Simulation summary

| Compound | Space group | Case | Functional | Remark | Result |
|---|---|---|---|---|---|
| BaYAgSe3 | Cmcm | -1% biaxial strain in the (001) plane | r²SCAN | - | longest distance from Ag to its first shell of neighbours 2.632 Å; strain normal to the (001) plane 0.567 % |
| Ag6RbCsTe4 | C2/m, No. 12 | uniaxial strain ∥ [001]: +1.6% | HSE | - | longest distance from Ag to its first shell of neighbours 3.141 Å; mean transverse strain -0.626 % |
| silver pyrosilicate (Ag6Si2O7) | P2/c, No. 13 | - | r²SCAN | - | longest distance from Ag to its first shell of neighbours 2.495 Å |
| 4H-silver | - | uniaxial strain ∥ [11-20]: +1% | r²SCAN | doubtful | longest distance from Ag to its first shell of neighbours 2.920 Å |
| Ag3Pt3La2 | Amm2, No. 38 | - | r²SCAN | - | longest distance from Ag to its first shell of neighbours 3.563 Å |
| AgNi2S4 | P2/m, No. 10 | ε_biax = -2.4% in the (001) plane | r²SCAN | - | longest distance from Ag to its first shell of neighbours 2.551 Å; strain normal to the (001) plane 2.661 % |
| Pt5Ag3 | Amm2 | +0.5% biaxial strain in the (001) plane | r²SCAN | - | longest distance from Ag to its first shell of neighbours 2.933 Å; strain normal to the (001) plane -0.516 % |
| Ag2HgGeSOTe2 | P1 | +0.5% biaxial strain in the (001) plane | GGA-PBEsol | - | longest distance from Ag to its first shell of neighbours 2.978 Å; strain normal to the (001) plane -0.739 % |
| CuAgIr4 | Amm2, No. 38 | uniaxial strain ∥ [010]: +1.2% | r²SCAN | - | longest distance from Ag to its first shell of neighbours 2.801 Å; mean transverse strain -0.332 % |
| PbAu2Ag | Cmc21, No. 36 | - | GGA-PBEsol | - | longest distance from Ag to its first shell of neighbours 3.316 Å |
| Ag7Pb3 | C2/m | at 7.5 GPa | r²SCAN | - | longest distance from Ag to its first shell of neighbours 3.162 Å; change in volume -8.085 % |
| Ga2Zn3CdAg2S8 | P1, No. 1 | at p = 6 GPa | HSE | - | longest distance from Ag to its first shell of neighbours 2.502 Å; change in volume -7.107 % |
| Cu3Ag5 | Amm2, No. 38 | uniaxial strain ∥ [010]: +0.8% | r²SCAN | - | longest distance from Ag to its first shell of neighbours 3.140 Å; mean transverse strain -0.298 % |
| weberite-type Ag2Te2O7 | - | ε_biax = -1.5% in the (001) plane | r²SCAN | - | longest distance from Ag to its first shell of neighbours 2.862 Å; strain normal to the (001) plane 2.046 % |
| AuAgV4S8 | Cm, No. 8 | at p = 4.5 GPa | r²SCAN | - | longest distance from Ag to its first shell of neighbours 2.289 Å; change in volume -5.752 % |
| silver(II) hexafluoroantimonate (AgSb2F12) | P-1, No. 2 | ε_biax = +0.8% in the (001) plane | r2SCAN+D3(BJ) | - | longest distance from Ag to its first shell of neighbours 2.141 Å; strain normal to the (001) plane -0.653 % |